Simulation summary

According to r²SCAN, ZnSe (F-43m) (in shear on (111) along [11-2], other stresses relaxed) has a τ_true at shear strain γ = 21% of 3.19 GPa, a τ_true at shear strain γ = 24.5% of 3.48 GPa, a τ_true at shear strain γ = 28% of 3.72 GPa, a τ_true at shear strain γ = 31.5% of 3.94 GPa, a τ_true at shear strain γ = 35% of 4.15 GPa and a τ_true at shear strain γ = 38.5% of 4.36 GPa.

At the GGA-PBEsol level, tantalum trialuminide (I4/mmm) (D022 structure, in shear on (001) along [010], other stresses relaxed) shows a τ_true at shear strain γ = 21% of 16.5 GPa.